Relaxed structures from a DFT study of an N vacancy near the interface of Si3N4 on the polar faces of Al0.25Ga0.75N

They can include metastable forms and reference structures, such as a clean host or a free molecule. Learned potentials proposed many of the starting structures, and made any amorphous part.

A periodic cell (Al20Ga55H21N145Si50, net moment 1 μB), relaxed in r2SCAN:
291
Lattice="11.4786 0 0 -0.4415 11.4701 0 -0.3003 -0.2072 23.7841" pbc="T T T"
H 7.226 10.339 0.02
N 10.197 1.196 0.466
N 0.042 6.627 0.541
N 9.176 4.405 0.68
N 6.984 1.984 0.778
N 3.828 2.714 0.837
N 0.748 3.518 0.837
N 6.084 5.027 0.764
N 2.12 8.902 0.839
N 10.557 9.681 0.816
N 4.305 11.083 0.784
N 1.632 0.419 0.942
N 3.097 5.809 0.934
N 8.297 7.372 0.913
N 5.237 8.045 0.906
N 7.458 10.427 0.999
Ga 8.736 2.499 1.238
Ga 10.134 7.858 1.328
Al 9.241 10.969 1.304
Ga 6.533 0.287 1.434
Ga 3.353 0.895 1.443
Al 0.399 1.678 1.355
Ga 5.684 3.192 1.403
Ga 10.951 4.871 1.401
Ga 7.831 5.572 1.442
Al 4.757 6.273 1.448
Ga 1.789 7.053 1.376
Al 0.833 10.191 1.411
Ga 2.576 4.103 1.455
Ga 6.98 8.636 1.538
Ga 3.896 9.333 1.498
N 8.777 2.529 3.247
N 9.213 10.948 3.222
N 0.348 1.767 3.268
N 10.955 4.858 3.31
N 10.091 7.851 3.286
N 0.849 10.087 3.321
N 6.516 0.222 3.375
N 3.481 0.968 3.386
N 5.652 3.334 3.358
N 2.567 4.071 3.402
N 7.813 5.558 3.364
N 4.812 6.341 3.37
N 1.727 7.123 3.368
N 6.935 8.624 3.446
N 3.886 9.332 3.42
Ga 1.672 0.458 3.919
Ga 10.083 1.255 3.932
Ga 6.986 2.028 3.938
Al 3.031 5.843 3.932
Ga 10.533 9.661 3.923
Ga 3.891 2.769 3.992
Ga 0.795 3.534 3.965
Ga 9.191 4.3 3.952
Al 6.075 5.071 3.978
Ga -0.042 6.623 3.991
Ga 8.319 7.354 3.975
Al 5.204 8.09 4.017
Al 2.126 8.868 3.997
Ga 7.441 10.445 3.968
Ga 4.333 11.156 4.037
N 1.678 0.485 5.888
N 10.075 1.253 5.88
N 6.97 1.979 5.908
N 3.879 2.776 5.933
N 0.761 3.575 5.916
N 9.237 4.324 5.902
N 6.088 5.066 5.863
N 2.983 5.869 5.856
N -0.044 6.583 5.939
N 8.315 7.38 5.909
N 5.173 8.15 5.896
N 2.149 8.873 5.896
N 10.513 9.671 5.872
N 7.398 10.474 5.917
N 4.353 11.149 5.984
Al 6.527 0.234 6.539
Ga 0.361 1.769 6.54
Ga 8.745 2.524 6.516
Ga 5.652 3.284 6.543
Ga 2.554 4.079 6.534
Al 10.968 4.832 6.526
Ga 7.855 5.58 6.504
Ga 4.756 6.344 6.534
Al 1.705 7.121 6.503
Ga 10.093 7.892 6.529
Ga 6.957 8.663 6.512
Al 3.875 9.389 6.531
Ga 0.81 10.166 6.538
Ga 9.187 10.942 6.527
Ga 3.442 0.986 6.561
N 6.51 0.245 8.445
N 10.975 4.834 8.422
N 7.803 5.581 8.439
N 1.706 7.136 8.394
N 3.898 9.362 8.421
N 3.412 1.032 8.52
N 0.385 1.751 8.496
N 8.736 2.537 8.458
N 5.612 3.315 8.503
N 2.596 4.046 8.497
N 4.805 6.347 8.494
N 10.078 7.93 8.467
N 6.919 8.65 8.456
N 0.811 10.227 8.502
N 9.176 10.952 8.467
Ga 9.184 4.348 9.033
Ga -0.055 6.646 9.049
Ga 8.29 7.385 9.028
Al 1.686 0.504 9.111
Ga 10.068 1.261 9.104
Ga 6.963 2.028 9.093
Al 3.879 2.788 9.112
Ga 0.821 3.557 9.131
Al 6.085 5.065 9.067
Ga 2.997 5.859 9.122
Al 5.193 8.125 9.055
Ga 2.125 8.908 9.123
Ga 7.406 10.434 9.087
Ga 4.285 11.156 9.092
Ga 10.51 9.724 9.156
N 8.314 7.403 10.94
N 5.174 8.126 10.939
N 1.645 0.55 10.993
N 10.055 1.325 11.037
N 3.884 2.798 11.016
N 9.187 4.355 10.955
N 6.108 5.029 10.963
N -0.028 6.702 10.979
N 7.395 10.44 11.043
N 4.248 11.074 11.047
N 7.025 2.012 11.084
N 0.804 3.554 11.13
N 2.935 5.909 11.078
N 2.122 8.899 11.091
N 10.461 9.787 11.136
Ga 10.96 4.92 11.536
Ga 6.456 0.207 11.552
Al 0.33 1.763 11.622
Al 8.792 2.611 11.568
Ga 5.649 3.258 11.634
Ga 7.845 5.641 11.604
Ga 4.765 6.316 11.595
Ga 10.069 7.95 11.606
Ga 6.953 8.626 11.572
Ga 3.412 0.993 11.694
Al 1.652 7.178 11.728
Al 3.87 9.273 11.702
Ga 2.591 4.107 11.792
Ga 0.803 10.247 11.766
Ga 9.091 11.065 11.814
H 0.268 1.561 13.204
H 3.536 1.051 13.267
N 9.001 2.963 13.364
N 6.048 0.039 13.48
N 10.831 5.247 13.481
N 8.101 5.773 13.521
N 5.06 6.127 13.478
N 9.965 7.867 13.513
N 6.95 8.317 13.465
N 1.354 7.36 13.607
N 3.976 8.686 13.565
H 4.872 10.799 13.557
N 8.974 0.028 13.681
N 2.976 4.31 13.671
N 5.606 3.152 13.773
H 6.583 3.43 13.936
H 0.034 4.588 13.882
Si 9.184 4.567 13.951
Si 8.364 7.43 14.01
Si 5.405 7.704 14.045
Si -0.228 6.907 14.142
H 0.499 2.639 14.241
Si 4.581 4.697 14.227
Si 8.936 1.642 14.443
Si 2.497 8.362 14.47
Si 7.056 11.172 14.488
Si 5.7 1.437 14.579
H 10.06 10.161 14.902
N 0.613 3.326 15.005
Si 1.181 10.343 15.027
N 7.346 1.383 15.119
Si 2.213 3.887 15.125
N 1.663 0.607 15.298
N 10.858 10.468 15.452
N 9.249 4.254 15.61
N 10.196 1.737 15.668
N 3.406 2.711 15.699
N 8.479 7.863 15.724
N 4.73 0.472 15.802
N 5.706 7.658 15.763
N 6.627 10.183 15.792
N -0.382 6.786 15.889
Si 0.025 0.724 16.001
Si 10.666 3.374 16.01
N 4.71 4.84 15.962
Si 3.078 1.141 16.13
N 2.862 7.925 16.141
H 9.119 5.032 16.243
N 1.96 5.228 16.258
Si 7.048 8.584 16.297
Si 9.803 7.55 16.765
Si 4.444 7.896 16.821
N 1.369 9.986 16.837
Si 5.314 10.847 16.798
Si 4.55 3.348 16.851
H 6.487 2.119 16.982
Si 0.508 5.724 17.008
Si 3.453 5.406 17.071
Si -0.261 10.125 17.182
N 4.292 9.56 17.417
N -0.382 4.167 17.454
Si 2.573 9.104 17.532
N 5.72 2.384 17.604
N -0.134 0.259 17.748
H 6.827 6.013 17.698
N 2.572 1.349 17.754
N 10.314 8.891 17.787
N 6.876 0.12 18.048
N 9.41 6.398 17.955
N 4.13 6.66 18.013
N 7.095 8.757 18.016
N 3.494 3.995 18.056
H 2.088 0.579 18.19
H 8.787 2.098 18.413
N 0.625 6.718 18.456
Si 7.938 5.955 18.66
Si 7.389 10.349 18.745
Si 2.683 2.715 18.783
N 9.672 2.17 18.91
Si 10.079 3.857 18.887
Si 5.921 1.264 19.028
Si 10.395 0.657 19.207
N 8.37 4.391 19.207
Si 10.585 6.48 19.235
N 2.156 8.8 19.247
N 9.008 10.655 19.336
Si 10.123 9.271 19.494
Si 6.522 8.11 19.586
Si 4.306 6.248 19.72
N 4.993 -0.094 19.822
N 1.325 3.003 19.827
Si 1.623 7.229 19.823
N 3.85 2.264 19.943
N 10.944 4.939 19.927
N 5.449 4.871 20.04
N 7.515 6.839 20.106
N 2.585 5.827 20.154
N 9.916 7.748 20.172
N 4.923 7.906 20.167
N 6.666 9.739 20.185
N 6.419 2.445 20.257
Si 7.126 4.014 20.31
N 2.157 0.295 20.36
N -0.011 9.873 20.434
Si 1.14 4.625 20.477
Si 1.739 10.036 20.459
Si 4.909 3.338 20.619
Si 3.788 0.717 20.654
Si 4.8 9.714 20.68
Si 1.138 1.575 20.904
H -0.373 10.7 20.93
N 10.998 0.926 20.957
Si 8.711 7.353 21.327
N 0.714 7.347 21.428
H 0.171 8.209 21.379
N 3.153 9.865 21.558
Si 7.28 10.077 21.784
N 8.382 0.267 22.003
N 7.353 4.306 22.044
N 0.779 4.81 22.187
N 9.558 6.009 22.214
N 8.228 8.729 22.178
H 7.576 0.815 22.328
N 4.079 0.935 22.331
N 4.501 3.632 22.265
N 5.548 10.142 22.276
Si 9.816 1.243 22.356
N 1.667 2.275 22.396
N 10.11 3.02 22.369
H 5.471 6.129 22.387
Si -0.154 6.223 22.512
Si 8.962 4.39 22.692
Si 5.762 4.74 22.795
Si 4.063 10.825 22.823
Si 3.421 2.401 22.904
Si 0.37 3.332 22.898
H 1.899 8.675 23.602
H 10.204 9.449 23.575
H 7.94 7.328 23.686
H 4.963 7.897 23.669

A periodic cell (Al20Ga55H21N145Si50, charge -2, net moment 1 μB), relaxed in r2SCAN:
291
Lattice="11.4786 0 0 -0.4415 11.4701 0 -0.3003 -0.2072 23.7841" pbc="T T T"
H 7.295 10.394 0.055
N 0.024 6.616 0.547
N 9.162 4.394 0.677
N 6.944 1.996 0.833
N 3.797 2.717 0.822
N 0.729 3.489 0.832
N 6.062 5.027 0.759
N 4.289 11.084 0.788
N 10.077 1.221 0.892
N 8.273 7.373 0.917
N 5.207 8.045 0.915
N 2.084 8.912 0.862
N 10.51 9.7 0.882
N 1.596 0.432 1.011
N 3.071 5.807 0.957
N 7.437 10.429 1.054
Ga 8.712 2.466 1.312
Ga 10.112 7.862 1.331
Ga 3.325 0.902 1.445
Al 0.317 1.665 1.423
Ga 5.647 3.197 1.412
Ga 2.535 4.091 1.445
Ga 10.931 4.845 1.395
Ga 7.822 5.563 1.429
Al 4.736 6.27 1.448
Ga 1.761 7.054 1.383
Al 0.791 10.203 1.444
Al 9.202 10.997 1.449
Ga 6.512 0.292 1.459
Ga 6.954 8.638 1.544
Ga 3.868 9.341 1.503
N 0.34 1.778 3.349
N 8.718 2.554 3.344
N 10.931 4.853 3.316
N 10.069 7.845 3.302
N 6.49 0.222 3.409
N 3.464 0.973 3.399
N 5.613 3.346 3.376
N 2.54 4.076 3.405
N 7.788 5.565 3.365
N 4.789 6.345 3.377
N 1.703 7.126 3.382
N 3.86 9.335 3.431
N 0.821 10.085 3.357
N 9.173 10.913 3.351
N 6.904 8.621 3.459
Ga 1.654 0.463 3.936
Ga 10.049 1.264 3.944
Al 3.008 5.845 3.93
Ga 6.947 2.038 3.967
Ga 3.86 2.776 4
Ga 0.775 3.541 3.989
Ga 9.163 4.312 3.977
Al 6.053 5.078 3.982
Ga -0.067 6.617 3.996
Ga 8.294 7.357 3.979
Al 5.177 8.092 4.025
Al 2.102 8.87 4.01
Ga 10.51 9.646 3.968
Ga 7.402 10.437 4.013
Ga 4.307 11.16 4.05
N 1.66 0.487 5.912
N 10.05 1.26 5.91
N 6.934 1.985 5.941
N 3.853 2.785 5.947
N 0.741 3.591 5.943
N 9.218 4.344 5.931
N 6.067 5.075 5.873
N 2.962 5.876 5.864
N 8.294 7.388 5.921
N 5.148 8.155 5.908
N 2.131 8.877 5.911
N 10.498 9.668 5.913
N -0.063 6.59 5.952
N 7.365 10.475 5.959
N 4.327 11.152 6.002
Ga 0.339 1.776 6.545
Ga 8.72 2.534 6.522
Ga 2.533 4.09 6.547
Al 10.948 4.844 6.545
Ga 7.832 5.592 6.518
Ga 4.733 6.351 6.543
Al 1.685 7.129 6.516
Ga 6.932 8.663 6.531
Al 3.852 9.393 6.548
Ga 9.166 10.947 6.541
Al 6.498 0.239 6.56
Ga 3.42 0.993 6.574
Ga 5.626 3.294 6.555
Ga 10.072 7.893 6.551
Ga 0.794 10.17 6.56
N 10.959 4.851 8.439
N 1.69 7.153 8.408
N 3.876 9.369 8.436
N 6.487 0.252 8.462
N 3.395 1.043 8.53
N 0.367 1.764 8.503
N 8.713 2.551 8.467
N 5.591 3.329 8.514
N 2.581 4.061 8.51
N 7.781 5.594 8.452
N 4.785 6.358 8.506
N 10.059 7.939 8.488
N 6.898 8.653 8.473
N 0.794 10.236 8.517
N 9.156 10.958 8.483
Ga 9.166 4.361 9.039
Ga 8.273 7.394 9.047
Al 1.666 0.515 9.12
Ga 10.047 1.272 9.102
Ga 6.941 2.037 9.099
Al 3.86 2.798 9.12
Ga 0.804 3.569 9.136
Al 6.066 5.076 9.081
Ga 2.976 5.875 9.139
Ga -0.068 6.661 9.068
Al 5.172 8.136 9.072
Ga 7.386 10.441 9.097
Ga 4.264 11.163 9.106
Ga 2.102 8.927 9.164
Ga 10.497 9.738 9.18
N 1.624 0.571 10.987
N 10.034 1.341 11.032
N 3.871 2.809 11.018
N 9.175 4.372 10.957
N 6.095 5.037 10.973
N -0.033 6.721 10.995
N 8.303 7.413 10.956
N 5.157 8.139 10.954
N 7.374 10.446 11.046
N 7.007 2.018 11.081
N 0.792 3.574 11.129
N 2.918 5.929 11.092
N 2.098 8.937 11.12
N 10.451 9.807 11.147
N 4.232 11.085 11.054
Ga 10.95 4.938 11.543
Ga 6.439 0.214 11.567
Al 0.312 1.782 11.605
Al 8.771 2.625 11.559
Ga 5.635 3.261 11.644
Ga 7.832 5.65 11.62
Ga 4.75 6.329 11.608
Ga 10.063 7.97 11.62
Ga 6.94 8.635 11.588
Ga 3.389 1.003 11.684
Al 3.852 9.286 11.729
Ga 2.581 4.12 11.797
Al 1.645 7.216 11.761
Ga 9.073 11.075 11.811
Ga 0.768 10.305 11.87
H 0.233 1.583 13.181
H 3.509 1.029 13.257
N 8.954 2.981 13.349
N 6.031 0.031 13.488
N 10.832 5.25 13.481
N 8.1 5.777 13.534
N 5.057 6.139 13.48
N 9.965 7.867 13.521
N 6.949 8.318 13.474
N 1.354 7.41 13.631
N 3.976 8.716 13.589
H 4.864 10.781 13.571
N 8.945 0.042 13.654
N 5.614 3.143 13.75
N 3 4.293 13.663
H 6.598 3.4 13.912
H 0.036 4.591 13.886
Si 9.183 4.569 13.958
Si 8.365 7.433 14.021
Si -0.213 6.914 14.147
Si 5.391 7.719 14.056
H 0.53 2.645 14.22
Si 4.602 4.69 14.212
Si 1.066 10.474 14.336
Si 8.914 1.65 14.417
Si 2.461 8.496 14.53
Si 7.048 11.169 14.491
Si 5.672 1.42 14.602
N 0.641 3.335 14.978
H 10.145 9.904 14.964
N 7.334 1.379 15.119
Si 2.251 3.852 15.123
N 1.649 0.576 15.164
N -0.5 10.363 15.328
N 10.221 1.729 15.563
N 9.273 4.235 15.61
N 3.428 2.63 15.67
N 8.499 7.857 15.729
N 4.731 0.42 15.817
N 5.704 7.651 15.767
N 6.648 10.169 15.792
Si 0.01 0.642 15.865
N 4.738 4.788 15.938
N -0.354 6.767 15.882
Si 10.7 3.347 15.988
Si 3.03 1.035 16.112
H 9.172 5.02 16.242
N 2.011 5.215 16.246
N 2.841 8.012 16.186
Si 7.06 8.568 16.304
Si 4.566 3.287 16.817
Si 9.854 7.567 16.758
Si 4.438 7.898 16.828
Si 5.339 10.823 16.817
H 6.52 2.084 16.967
Si 0.555 5.714 16.998
Si 3.506 5.374 17.06
Si -0.04 10.128 17.118
N 1.574 10.285 17.196
N -0.346 4.165 17.424
N 4.385 9.525 17.489
N -0.181 0.244 17.557
N 5.756 2.359 17.586
Si 2.641 9.169 17.618
N 2.519 1.383 17.712
H 6.866 6.018 17.689
N 10.462 8.9 17.715
N 9.448 6.409 17.944
N 6.907 0.107 18.047
N 3.551 3.972 18.031
N 4.162 6.635 18
N 7.139 8.736 18.017
H 2.139 0.567 18.173
H 8.761 2.145 18.216
N 0.675 6.688 18.462
N 9.642 2.176 18.723
Si 7.977 5.964 18.651
Si 7.431 10.335 18.736
Si 2.727 2.71 18.75
Si 10.093 3.85 18.84
Si 10.411 0.675 18.997
Si 5.946 1.253 19.025
N 8.393 4.398 19.197
Si 10.626 6.469 19.228
N 9.058 10.646 19.24
N 2.255 8.73 19.324
Si 10.195 9.279 19.418
Si 6.56 8.102 19.585
Si 4.335 6.238 19.714
N 5.045 -0.118 19.834
N 1.41 3.03 19.805
Si 1.667 7.197 19.845
N 3.919 2.223 19.885
N 10.967 4.911 19.908
N 5.474 4.858 20.031
N 7.554 6.831 20.101
N 9.952 7.763 20.136
N 6.458 2.44 20.25
N 2.625 5.799 20.175
N 4.967 7.887 20.174
N 6.718 9.725 20.187
N 2.217 0.277 20.337
Si 7.147 4.018 20.298
N 0.034 9.874 20.398
Si 1.781 10.016 20.445
Si 1.171 4.61 20.483
Si 3.833 0.697 20.648
N 11.049 0.991 20.637
Si 4.936 3.32 20.602
Si 4.842 9.701 20.691
Si 1.177 1.571 20.802
H -0.324 10.745 20.81
Si 8.756 7.349 21.311
N 0.725 7.308 21.437
H 0.187 8.173 21.378
N 3.194 9.86 21.574
Si 7.331 10.064 21.79
N 8.475 0.227 21.967
N 7.35 4.302 22.039
H 7.694 0.849 22.194
Si 10.01 1.135 22.171
N 4.496 3.619 22.243
N 0.778 4.763 22.193
N 9.572 5.983 22.197
N 8.259 8.702 22.189
N 4.11 0.935 22.326
N 1.664 2.234 22.346
N 10.108 2.964 22.348
N 5.591 10.14 22.286
H 5.458 6.116 22.379
Si -0.151 6.184 22.513
Si 8.965 4.345 22.683
Si 5.756 4.727 22.783
Si 4.094 10.823 22.825
Si 3.406 2.386 22.883
Si 0.347 3.26 22.882
H 1.855 8.696 23.624
H 10.132 9.525 23.643
H 7.927 7.343 23.689
H 4.938 7.902 23.678

A periodic cell (Al20Ga55H21N145Si50, charge -1), relaxed in r2SCAN:
291
Lattice="11.4786 0 0 -0.4415 11.4701 0 -0.3003 -0.2072 23.7841" pbc="T T T"
H 7.214 10.352 0.018
N 10.199 1.195 0.469
N 0.043 6.622 0.543
N 9.179 4.404 0.672
N 6.988 1.986 0.785
N 3.832 2.718 0.83
N 0.749 3.513 0.835
N 6.087 5.028 0.751
N 2.121 8.904 0.836
N 10.558 9.681 0.814
N 4.314 11.084 0.786
N 3.097 5.811 0.938
N 8.298 7.373 0.906
N 5.237 8.046 0.9
N 1.635 0.419 0.952
N 7.459 10.429 0.997
Ga 8.746 2.496 1.224
Ga 10.135 7.856 1.32
Al 9.242 10.972 1.297
Ga 6.534 0.289 1.434
Ga 3.36 0.898 1.432
Al 0.396 1.677 1.352
Ga 5.686 3.197 1.391
Ga 2.575 4.101 1.446
Ga 10.953 4.87 1.393
Ga 7.833 5.573 1.427
Al 4.76 6.273 1.438
Ga 1.788 7.054 1.37
Al 0.832 10.191 1.407
Ga 6.981 8.638 1.529
Ga 3.897 9.336 1.491
N 8.775 2.535 3.243
N 9.21 10.952 3.22
N 0.343 1.772 3.267
N 10.952 4.863 3.305
N 10.087 7.856 3.284
N 0.845 10.089 3.318
N 6.513 0.226 3.376
N 3.479 0.974 3.38
N 5.648 3.343 3.351
N 2.563 4.077 3.397
N 7.809 5.564 3.355
N 4.81 6.348 3.365
N 1.723 7.13 3.366
N 6.93 8.628 3.44
N 3.882 9.337 3.416
Ga 1.669 0.463 3.909
Ga 10.078 1.26 3.927
Ga 6.983 2.037 3.927
Ga 9.187 4.306 3.944
Al 3.027 5.85 3.925
Ga 10.528 9.665 3.921
Ga 3.888 2.776 3.983
Ga 0.791 3.539 3.959
Al 6.072 5.079 3.971
Ga -0.046 6.628 3.987
Ga 8.314 7.359 3.97
Al 5.199 8.097 4.013
Al 2.122 8.873 3.993
Ga 7.438 10.449 3.963
Ga 4.327 11.161 4.032
N 1.667 0.493 5.879
N 10.065 1.26 5.876
N 6.961 1.991 5.897
N 3.87 2.789 5.924
N 0.751 3.586 5.912
N 9.229 4.337 5.896
N 6.079 5.079 5.859
N 2.974 5.882 5.854
N -0.051 6.594 5.938
N 8.306 7.389 5.907
N 5.163 8.16 5.894
N 2.14 8.884 5.893
N 10.506 9.679 5.87
N 7.39 10.481 5.913
N 4.342 11.157 5.98
Al 6.519 0.245 6.526
Ga 0.353 1.778 6.534
Ga 8.735 2.536 6.506
Ga 5.643 3.295 6.536
Ga 2.545 4.091 6.528
Al 10.958 4.843 6.523
Ga 7.846 5.59 6.503
Ga 4.747 6.356 6.536
Al 1.696 7.136 6.507
Ga 10.084 7.901 6.531
Ga 6.946 8.671 6.512
Al 3.863 9.398 6.534
Ga 0.803 10.177 6.539
Ga 9.179 10.949 6.526
Ga 3.429 0.999 6.552
N 6.5 0.26 8.426
N 8.722 2.553 8.445
N 10.961 4.85 8.419
N 7.789 5.594 8.438
N 1.693 7.161 8.4
N 3.878 9.375 8.424
N 3.392 1.053 8.505
N 0.371 1.764 8.49
N 5.599 3.332 8.492
N 2.582 4.066 8.489
N 4.79 6.365 8.5
N 10.063 7.943 8.468
N 6.9 8.66 8.458
N 0.799 10.242 8.499
N 9.162 10.961 8.468
Ga 9.171 4.36 9.034
Ga 8.275 7.398 9.033
Al 1.671 0.516 9.121
Ga 10.051 1.278 9.086
Ga 6.947 2.04 9.088
Al 3.864 2.805 9.103
Ga 0.808 3.571 9.125
Al 6.071 5.078 9.071
Ga 2.977 5.877 9.126
Ga -0.066 6.66 9.053
Al 5.173 8.143 9.065
Ga 7.384 10.448 9.081
Ga 4.271 11.182 9.069
Ga 2.104 8.934 9.16
Ga 10.507 9.736 9.163
N 8.292 7.414 10.943
N 1.621 0.57 10.993
N 10.027 1.34 11.023
N 3.869 2.821 10.999
N 9.173 4.364 10.956
N 6.087 5.05 10.967
N -0.038 6.718 10.981
N 5.143 8.155 10.961
N 7.368 10.45 11.037
N 4.222 11.113 11.005
N 7.008 2.026 11.055
N 0.787 3.571 11.116
N 2.909 5.93 11.081
N 2.1 8.944 11.133
N 10.454 9.797 11.133
Ga 10.949 4.935 11.539
Ga 6.419 0.217 11.595
Al 0.311 1.783 11.61
Al 8.759 2.622 11.563
Ga 5.635 3.262 11.639
Ga 7.83 5.649 11.612
Ga 4.739 6.329 11.591
Ga 10.054 7.96 11.611
Ga 6.936 8.637 11.589
Ga 3.394 1.017 11.678
Al 1.635 7.214 11.748
Al 3.855 9.352 11.666
Ga 9.076 11.064 11.717
Ga 2.575 4.117 11.791
Ga 0.754 10.316 11.921
H 3.555 1.059 13.249
H 0.201 1.584 13.182
N 6.099 0.033 13.435
N 8.949 2.942 13.367
N 10.822 5.231 13.476
N 8.077 5.752 13.531
N 4.969 6.158 13.485
N 9.952 7.83 13.501
N 6.944 8.287 13.474
N 1.35 7.385 13.629
N 5.595 3.149 13.729
N 2.97 4.281 13.661
N 3.977 8.811 13.669
N 9.031 -0.042 13.766
H 6.573 3.403 13.919
H 0.02 4.566 13.888
Si 9.173 4.551 13.954
Si 8.367 7.408 14.027
H 4.271 9.729 14.045
Si -0.231 6.895 14.147
Si 5.433 7.668 14.089
Si 4.567 4.671 14.219
H 0.502 2.625 14.251
H 9.328 10.9 14.28
Si 0.913 10.49 14.44
Si 5.661 1.35 14.508
Si 8.892 1.693 14.532
Si 6.973 11.161 14.484
Si 2.316 8.495 14.61
N 0.61 3.34 14.985
Si 2.224 3.842 15.127
N 1.636 0.62 15.172
N 7.322 1.368 15.154
N 10.875 10.425 15.418
N 9.261 4.228 15.61
N 10.207 1.729 15.65
N 3.401 2.637 15.679
N 8.472 7.821 15.733
N 4.715 0.405 15.793
N 5.685 7.644 15.789
N 6.628 10.153 15.796
N 4.718 4.779 15.948
N -0.366 6.768 15.884
Si 0.008 0.632 15.962
Si 10.689 3.353 16.015
Si 3.022 1.04 16.105
H 9.124 5.005 16.245
N 1.989 5.213 16.247
N 2.807 8.007 16.211
Si 7.055 8.561 16.315
Si 4.535 3.27 16.828
Si 9.838 7.58 16.759
Si 4.407 7.891 16.846
Si 5.318 10.822 16.812
H 6.468 2.051 16.953
Si 0.537 5.716 17.006
Si 3.479 5.355 17.072
Si -0.115 10.127 17.101
N 1.514 10.262 17.224
N -0.364 4.157 17.453
N 4.359 9.523 17.489
N 5.719 2.33 17.592
Si 2.607 9.18 17.641
N -0.191 0.254 17.694
N 2.535 1.353 17.729
H 6.852 6.013 17.698
N 10.426 8.889 17.753
N 9.439 6.407 17.943
N 3.509 3.953 18.046
N 4.139 6.621 18.005
N 7.135 8.73 18.026
N 6.905 0.094 18.053
H 2.13 0.528 18.157
H 8.779 2.102 18.456
N 0.667 6.689 18.467
Si 7.972 5.958 18.65
Si 7.424 10.325 18.747
Si 2.673 2.686 18.769
N 9.678 2.164 18.929
Si 10.099 3.844 18.887
Si 5.946 1.237 19.019
Si 10.412 0.634 19.148
N 8.385 4.387 19.194
Si 10.614 6.476 19.223
N 2.248 8.726 19.345
N 9.037 10.625 19.332
Si 10.188 9.264 19.442
Si 6.544 8.091 19.588
Si 4.319 6.228 19.715
N 5.013 -0.105 19.832
N 1.323 2.982 19.829
N 3.84 2.253 19.947
N 10.956 4.931 19.929
Si 1.659 7.191 19.851
N 5.464 4.856 20.033
N 7.544 6.825 20.107
N 6.428 2.436 20.242
N 2.608 5.78 20.175
N 9.946 7.75 20.154
N 4.95 7.877 20.176
N 6.684 9.72 20.187
Si 7.134 4.009 20.29
N 2.179 0.274 20.381
N 0.022 9.85 20.439
Si 1.152 4.601 20.476
Si 1.764 10.01 20.462
Si 4.915 3.323 20.601
Si 3.803 0.709 20.656
Si 4.819 9.697 20.686
Si 1.147 1.55 20.901
H -0.35 10.677 20.924
N 11.009 0.906 20.956
Si 8.744 7.354 21.31
N 0.731 7.322 21.447
H 0.201 8.193 21.38
N 3.183 9.858 21.583
Si 7.306 10.061 21.779
N 8.398 0.253 21.999
N 7.362 4.296 22.033
N 0.787 4.793 22.191
N 9.571 6.002 22.211
N 8.251 8.714 22.185
H 7.591 0.801 22.318
N 4.105 0.935 22.335
Si 9.834 1.232 22.323
N 4.513 3.626 22.254
N 5.578 10.133 22.286
N 1.675 2.26 22.397
N 10.117 3.01 22.368
H 5.482 6.126 22.375
Si -0.146 6.209 22.507
Si 8.97 4.385 22.678
Si 5.771 4.735 22.774
Si 4.087 10.822 22.82
Si 3.43 2.397 22.892
Si 0.377 3.317 22.893
H 1.9 8.679 23.599
H 10.202 9.446 23.573
H 7.947 7.34 23.678
H 4.963 7.903 23.663
